At the GGA-PBEsol level, HfCoNiSi2 [I-4m2] shows a D(E) averaged from about 0.4 eV below to about 0.4 eV above E_F of 0.635 states/eV per atom, a near-E_F spin polarization of 0.77 % and a largest local magnetic moment (spin contribution) of 0.332 Bohr magnetons.
At the MACE-MPA-0 (machine-learned potential) level, Sn3Si2GeO12 [P2] shows a θ_D from the mean sound velocity of 289.8 K.
At the GGA-PBEsol level, a Nb_Ti center (next to 6 N) in Ti4CN3 [Pm-3m] (12.5% Nb-doped) shows a D(E) averaged from about 0.4 eV below to about 0.4 eV above E_F of 0.367 states/eV per atom.
At the GGA-PBEsol level, the zinc-blende HfC(110) surface (7.1 Å thick film) shows a valence band maximum below the vacuum level of 3.38 eV.
According to r²SCAN, the ZnTeO4(100) surface [Pnma] (14.6 Å thick film) has a calculated E_g of 0.00 eV.
According to GGA-PBEsol, a S_Al^{×} center in Al2S3 [R-3c] (S-rich environment, 30 atoms per supercell) has an E_f of 2.22 eV.
At the WC level, the TiPtNiAl3(010) surface [Amm2] (3.9 Å thick film) (remark: doubtful: it includes the strain energy of another functional's geometry) shows a surface energy of 1.91 J/m^2.
According to GGA-PBEsol, an As_Te center (next to 3 Cd and 1 Mg) in MgCdTe2 [P3m1] (1 out of 18) has a substitution energy E_sub of 1.64 eV.